Calculated properties

We ran rev-vdW-DF2 on SOCl$_{2}$ [P2$_{1}$/c, no. 14] (pressurized to 2 GPa) and found that its V/N is 20.1 Å^3/atom.

When AlGa$_{6}$PSb$_{6}$ [Imm2, no. 44] is calculated with r2SCAN+D3(BJ)-ATM, the theoretical bandgap energy is 0.70 eV.

We ran GFN1-xTB (tight binding) on Si3GeC4 [Amm2] (at 12 GPa) and found that its V/N is 11.4 Å^3/atom.

We ran PET-OMAD-S (machine-learned potential) on NbMoAs$_{3}$ [C2/m, no. 12] and found that its frequency of the lowest Γ-point optical mode (negative values denote imaginary frequencies) is 51.02 cm^-1.